At the r²SCAN level, Ca₄Cu₂Ag₅ in P2/m, no. 10 shows a shear modulus of 20.0 GPa, a Young's modulus of 52.9 GPa, a Poisson ratio of 0.32, a density of 5.52 g/cm³, a hydrostatic bulk modulus of 49.5 GPa and a universal anisotropy index of 0.51. At the r²SCAN level, ThPaNi₂As₂ in P-3m1, no. 164 shows an energy of formation of -1.04 eV/atom. At the r2SCAN+U level, Co₂FeSnO₆ in R3, no. 146 shows an effective density of valence states at 300 K of 3.3e+20 per cm³, a distance to the next valence band of its spin of 0.12 eV and a distance to the valence top of the other spin of 0.10 eV. At the r2SCAN+rVV10 level, Rb₂Pt₃CmS₆ in Fmmm, no. 69 shows a calculated band gap of 0.00 eV. According to r²SCAN, Fe₃Ni₂Pd₂ in Cmmm, no. 65 has a net moment of 1.63 μB/atom. At the r²SCAN level, Ba₂(O₂)F₆ in P-1, no. 2 shows a field gradient Vzz (Ba) of -6.06 ×10²¹ V/m², a field gradient's asymmetry (Ba) of 0.73, a quadrupole coupling size (Ba) of 34.6 MHz, a highest NQR line (Ba) of 18.8 MHz, a field gradient Vzz (O) of -13.6 ×10²¹ V/m² and a field gradient's asymmetry (O) of 0.55. According to r²SCAN, ScB₃O₆ in C2, no. 5 has a shear modulus of 25.7 GPa, a Young's modulus of 69.7 GPa, a Poisson ratio of 0.35, a density of 2.51 g/cm³, a hydrostatic bulk modulus of 55.3 GPa and a universal anisotropy index of 12. At the r2SCAN+rVV10 level, NbNi₂TeSe₂ in P2₁/m, no. 11 shows a permittivity at 633 nm (ε1) of 8.6 and a permittivity at 633 nm (ε2) of 14. At the r²SCAN level, PdNb₄S₈ in P6₃/mmc, no. 194 shows an energy of formation of -1.17 eV/atom. According to r²SCAN, Ca₅PdAu₄ in P4/mmm, no. 123 has an elastic constant (C11) of 87.6 GPa, an elastic constant (C12) of 39.0 GPa, an elastic constant (C13) of 43.5 GPa, an elastic constant (C33) of 82.0 GPa, an elastic constant (C44) of 25.4 GPa and an elastic constant (C66) of 23.9 GPa. At the r2SCAN+U level, double perovskite La₂CoTiO₆ shows an elastic constant (C44) of 93.6 GPa, an elastic constant (C55) of 82.9 GPa, an elastic constant (C66) of 66.6 GPa, an elastic constant (C15) of -0.4 GPa, an elastic constant (C25) of 4.1 GPa and an elastic constant (C35) of -3.6 GPa. At the r2SCAN with spin–orbit coupling level, Bi(HSeO₃)(SeO₃) in Cmc2₁, no. 36 shows a valence spin splitting of 7 meV, a conduction spin splitting of 130 meV and a conduction spin splitting coefficient α of 0.48 eV Å. At the r²SCAN level, Ir2Pt in I4/mmm shows an absorption of a small sphere in water (400 to 700 nm) of 7.6 μm²/μm³ and an absorption of a small sphere in water (700 to 1350 nm) of 1.6 μm²/μm³. At the r²SCAN level, Sr₃MgPt₈ in R3m, no. 160 shows a states at the Fermi level per eV per atom of its element (Sr 4d) of 0.30 and a states at the Fermi level per eV per atom of its element (Pt 5d) of 0.50. At the r2SCAN+U level, Sr3Mn2GaO9 in P-3m1 shows an electrons per atom (filled shells, O 2p) of 5.1 and a band centre from the Fermi level (filled shells, O 2p) of -2.23 eV. At the r²SCAN level, YMg₄Pd₂ in P4₂/mnm, no. 136 shows a resistivity times mean free path along worst axis of 16.8 ×10⁻¹⁶ Ω m². According to r²SCAN, Pd₈BiSb₂ in P-1, no. 2 has a mean Bader basin volume (Pd) of 17.1 Å³, a mean Bader basin volume (Bi) of 20.4 Å³ and a mean Bader basin volume (Sb) of 17.1 Å³. At the r2SCAN+U level, CrSbO₄ (chromium antimonate) in Cmmm, no. 65 shows an energy above hull of 10 meV/atom, a density of 6.09 g/cm³ and a formation energy with spin-orbit coupling of -1.980 eV/atom. According to r²SCAN, SrMg₂Ag₃ in Cmcm, no. 63 has an interband ε2 (0.5 eV) of 91, an interband ε2 (0.75 eV) of 53, an interband ε2 (1 eV) of 43, an interband ε2 (1.25 eV) of 31, an interband ε2 (1.5 eV) of 19 and an interband ε2 (2 eV) of 8.5. According to HSE06, Sr2Pt4Bi3Sb in P-4m2 has a calculated band gap with spin-orbit coupling of 0.00 eV. At the r²SCAN level, InO (indium monoxide) in I4/mmm, no. 139 shows a mean electron mass of 0.16 m_e. At the r²SCAN level, SrRu₂B₂ in I4/mmm, no. 139 shows a nearest neighbours (Ru–B) of 2.09 Å and a nearest neighbours (Sr–B) of 3.20 Å. At the r2SCAN+U level, Y2CoF8 in C2/m shows an other spins edge below the valence band top of 0.86 eV and an other spins edge above the conduction band bottom of 1.54 eV. At the r²SCAN level, HfZrCTe in P6₃mc, no. 186 shows an interband ε2 (0.5 eV) of 43, an interband ε2 (0.75 eV) of 35, an interband ε2 (1 eV) of 28, an interband ε2 (1.25 eV) of 25, an interband ε2 (1.5 eV) of 21 and an interband ε2 (2 eV) of 13. According to r2SCAN shifted to the HSE06 gap, Dy₄O₄Se₃ in Amm2, no. 38 has a refractive index at long wavelengths of 2.72, an electronic permittivity of 7.41, a refractive index at 589 nm of 3.44, a birefringence at long wavelengths of 1.250, a birefringence at 589 nm of 2.680 and an onset of direct absorption at 1 per μm of 2.30 eV. At the r²SCAN level, Zn3(AsO4)2·4H2O in P-1 shows a mean electron mass of 0.44 m_e. At the r²SCAN level, YCu₆O₈Cl in Fm-3m, no. 225 shows a volume of 12.1 Å³/atom. At the r²SCAN level, V4AuAlC2 in P-6m2 shows a states at Fermi level with spin-orbit coupling of 0.47 per eV per atom. According to r²SCAN, Ti₄Pd₅Al in Pmmm, no. 47 has a volume of 15.2 Å³/atom. At the r²SCAN level, In₁₄Sn₅S₂₆ in Cm, no. 8 shows a nearest neighbours (In–S) of 2.48 Å and a nearest neighbours (Sn–S) of 2.66 Å. At the r²SCAN level, Mg₄Ag₁₅Ga in P4/mmm, no. 123 shows a field gradient Vzz (Ga) of -0.89 ×10²¹ V/m², a field gradient's asymmetry (Ga) of 0.00, a quadrupole coupling size (Ga) of 3.66 MHz and a highest NQR line (Ga) of 1.83 MHz. According to r²SCAN, TiVMn₂ in P4/mmm, no. 123 has a site moments (Ti) of -0.95 μB, a site moments (V) of -1.81 μB and a site moments (Mn) of 2.31 μB.